First-principles data

Compound & Space group & System & Method & Result \\
\hline
HfMnSn$_2$ & C2/m & - & r2SCAN & ρ 8.75 g/cc; energy relative to the most stable decomposition products 106 meV atom⁻¹; E$_{coh}$ per atom 4.14 eV per atom; DOS at E$_F$ 0.55 per eV per atom \\
Cr$_3$O$_8$ & P$\bar{3}$ & - & r2SCAN+U & ρ 3.09 g/cc; energy relative to the most stable decomposition products 78 meV atom⁻¹ \\
Fe$_9$ThTi$_2$ & R$\bar{3}$m & - & r2SCAN & ρ 8.08 g/cc; E$_{coh}$ per atom 4.87 eV per atom; DOS at E$_F$ 0.507 per eV per atom \\
Ba$_2$ORb$_2$Te$_2$ & I4/mmm & - & r2SCAN & ρ 4.46 g/cc; energy relative to the most stable decomposition products 36 meV atom⁻¹; E$_{coh}$ per atom 3.75 eV per atom \\
SrZr2O5 & P2/m & no spin & r2SCAN & ρ 4.81 g/cc; E$_{coh}$ per atom 6.81 eV per atom; DOS at E$_F$ 0.188 per eV per atom \\
ordered Sn$_{0.75}$Si$_{0.25}$ & P222$_1$ & - & r2SCAN & ρ 5.13 g/cc; energy relative to the most stable decomposition products 69 meV atom⁻¹; E$_{coh}$ per atom 3.54 eV per atom; DOS at E$_F$ 0.02 per eV per atom \\
La$_3$Mn$_2$O$_{14}$Os$_3$ & C2 & - & r2SCAN+U & ρ 7.73 g/cc; energy relative to the most stable decomposition products 13 meV atom⁻¹ \\
CCu$_2$Te$_3$ & P2$_1$/m & - & r2SCAN+rVV10 & ρ 6.37 g/cc; energy relative to the most stable decomposition products 55 meV atom⁻¹; E$_{coh}$ per atom 3.91 eV per atom; DOS at E$_F$ 0.27 per eV per atom \\
monoclinic BaB₅O₇N & P2₁ & - & r2SCAN & ρ 4.49 g/cc; energy relative to the most stable decomposition products 34 meV atom⁻¹; E$_{coh}$ per atom 6.65 eV per atom \\
Fe$_2$HO$_3$ & P1 & - & r2SCAN+U+rVV10 & ρ 4.22 g/cc; energy relative to the most stable decomposition products 54 meV atom⁻¹ \\
Hf$_2$MoO$_7$ & P2$_1$/c & - & r2SCAN+rVV10 & ρ 8.05 g/cc; energy relative to the most stable decomposition products 52 meV atom⁻¹ \\
KCo2Te2 & Cmmm & - & r2SCAN & ρ 5.41 g/cc; energy relative to the most stable decomposition products 86 meV atom⁻¹; E$_{coh}$ per atom 3.34 eV per atom \\
CuF$_5$Mg$_3$Sb & P2$_1$ & - & r2SCAN+rVV10 & ρ 4.41 g/cc; energy relative to the most stable decomposition products 66 meV atom⁻¹ \\
CrO$_5$Sr$_2$Y & P4/nmm & - & r2SCAN+U & ρ 5.16 g/cc \\
CoFe$_{10}$Mg$_4$O$_{20}$ & C2/c & - & r2SCAN+U & ρ 4.65 g/cc; energy relative to the most stable decomposition products 7 meV atom⁻¹ \\
O$_6$PdSiTe & P312 & - & r2SCAN & ρ 6.06 g/cc; energy relative to the most stable decomposition products 92 meV atom⁻¹; E$_{coh}$ per atom 4.58 eV per atom \\